Calculated properties

## rutile titania, palladium-for-titanium substitution, q = +1, S = 1/2, approximately C1 symmetry
DD-PBE0 on HSE06 geometries results
remark: a lower, rearranged state exists
total net spin on oxygen atoms: 0.94 electrons
total net spin on palladium atoms: 0.12 electrons
total net spin on titanium atoms: -0.06 electrons

## monoclinic zirconium dioxide (space group P2_1/c), sulfur-for-oxygen substitution, q = -1, S = 1/2, 3-fold coordinated O site with a mean Zr–O distance of 2.09 Å, approximate C1 symmetry
DD-PBE0 on HSE06 geometries results
total net spin on oxygen atoms: 0.28 electrons
total net spin on sulfur atoms: 0.01 electrons
total net spin on zirconium atoms: 0.71 electrons